Computed values

[MS1] LaPtPdIn (P6̄m2, hexagonal), Ag(Pt) defect, substitution level 1/8 (remark: doubtful: it includes the strain energy of another functional's geometry): energy of substitution = 0.98 eV
[vdW-DF3-opt1] indium bismuthide (P4/nmm, tetragonal), Hf(In) defect, substitution level 1/16 (remark: doubtful: it includes the strain energy of another functional's geometry): energy of substitution = 0.69 eV
[HSE] HfZr4NbN6 (P3m1), P substituting for N (site 6 of 6), 1 in 18: energy of substitution = 2.34 eV
[HSE] TiAuIn2 (P4/mmm), Pb substituting for In, 1 in 16: energy of substitution = 0.66 eV